Calculations on As on the S site in a sheet of manganese disulfide (1 in every 24 substituted) with r2SCAN meta-GGA (remark: doubtful) yield a work function of 5.99 eV.
Calculations on In on the Pb site (6-fold site) in minium (red lead) (1 in every 12 substituted) with r2SCAN meta-GGA yield a lattice constant a of 8.835 Å, a lattice constant c of 6.620 Å, a mean distance from the doped site to its 6 nearest neighbours of 2.186 Å and a change in volume per atom of -1.694 %.